DFT results

1. Al6NiTi (space group C2), -2.4% axial strain along [100] at fixed cross-section: HSEsol computed energy gap 0.0 eV
2. Ni3V (space group P63/mmc), cell parameters taken from VCu3: PBEsol+DMFT computed energy gap 0.0 eV
3. PbCO3 (lead(II) carbonate) (space group Pmmn), external pressure of 4 GPa: rev-vdW-DF2 computed energy gap 3.2 eV [expt.: PbCO3 (Pnma) at ambient pressure: band gap 4.4 eV]
4. Y2LaCaTe4 (space group Imma), ordered, space group Imma, 46% unlike pairs: HSE06 computed energy gap 0.0 eV
5. Sc5Sb4S (space group I4/mmm): HSEsol computed energy gap 0.0 eV
6. In3N2Sb (space group P31m): HSE06 computed energy gap 0.0 eV
7. SnHf5N8 (space group F-43m): HSE06 computed energy gap 2.1 eV
8. Si3Ge2Sn (space group I-4m2): PBEsol (remark: doubtful: the gap is so narrow that the bands may be crossed or inverted) computed energy gap 0.1 eV
9. BaNiO3 (barium nickel trioxide) (space group P63mc), +2% (10-10) biaxial strain: DD-PBE0 computed energy gap 2.9 eV
10. YSc2Pd3 (space group P4/mmm), +1.6% biaxial strain in the (001) plane, other dimensions held: PBEsol computed energy gap 0.0 eV
11. SnLa3Mg2 (space group Cmmm), +1.2% [010] uniaxial strain: HSE06 computed energy gap 0.0 eV
12. BaMgAu (space group P-62m), +3% uniaxial strain along [11-20], other dimensions held: r2SCAN computed energy gap 0.0 eV
13. ordered K0.25Cs0.75I (space group Cmmm): HSE06 computed energy gap 4.8 eV
14. AlFe2Re (space group F-43m), cell parameters taken from MnFe2Al: r2SCAN computed energy gap 0.0 eV
15. C8H32N4O16P4 (space group I-4): DD-r²SCANH computed energy gap 10.1 eV
16. RbCdCl2Br (space group P4/mmm), +1% uniaxial strain along [001]: r²SCAN0 computed energy gap 3.9 eV
17. ordered Sn0.5Si2.5N4 (space group Pm), under +4.5% shear between [010] and [001]: GW (G0W0 from r²SCAN) computed energy gap 5.1 eV
18. BeHgCd2Te4 (space group Cm): r²SCANh computed energy gap 1.5 eV
19. ordered Au3In0.5Al0.5 (space group P4/mmm), cell parameters taken from Pt6InAl: HSE06 computed energy gap 0.0 eV
20. K3AlF6 (tripotassium hexafluoroaluminate) (space group R-3): GW (G0W0 from PBE) computed energy gap 10.4 eV
21. ordered InP0.25As0.25Sb0.5 (space group Pmm2): r2SCAN (remark: doubtful: the gap is so narrow that the bands may be crossed or inverted) computed energy gap 0.0 eV
22. WTi3C2N2 (space group R-3m): PBEsol computed energy gap 0.0 eV
23. Zr3S2Se2Te2 (space group P3m1), ordered, space group P3m1, 17% unlike pairs: HSE06+D3(BJ) computed energy gap 0.0 eV
24. ordered HgSn0.5Ge0.5P2 (space group I-4): GW (G0W0 from HSE06) computed energy gap 0.6 eV
25. Al5Cu4 (space group P-1): HSE06 computed energy gap 0.0 eV
26. MnRb2I6 (space group Fm-3m): HSEsol computed energy gap 0.0 eV
27. AgLa4O7 (space group C2/m): PBEsol computed energy gap 0.0 eV
28. Pt10Mn (space group C2/m): PBEsol+DMFT computed energy gap 0.0 eV
29. GaAl3BP5 (space group Cm), -2% [001] uniaxial strain: PBEsol computed energy gap 0.8 eV
30. NbB (niobium monoboride) (space group Pnma): rev-vdW-DF2 computed energy gap 0.0 eV [expt.: NbB (B_f, Cmcm): band gap 0 eV (a metal, no gap)]
31. Al7N2P5 (space group I-4m2): HSE06 computed energy gap 1.8 eV
32. Cs4CdIn2Cl12 (space group R-3m): PBEsol computed energy gap 1.8 eV